Computed values

CuSnBr₃ (C2/m, no. 12) by r²SCAN + spin-orbit coupling → valence-band spin splitting 0.00 meV, valence-band linear Rashba/Dresselhaus spin-splitting coefficient 0.00 eV Å, CB spin splitting 0.00 meV, coefficient α of the linear-in-k spin splitting in the conduction band 0.00 eV Å
C₆H₄B₂O₄ (Pbca, no. 61) by r²SCAN + spin-orbit coupling → valence-band spin splitting 0.00 meV, valence-band linear Rashba/Dresselhaus spin-splitting coefficient 0.00 eV Å, CB spin splitting 0.00 meV, coefficient α of the linear-in-k spin splitting in the conduction band 0.00 eV Å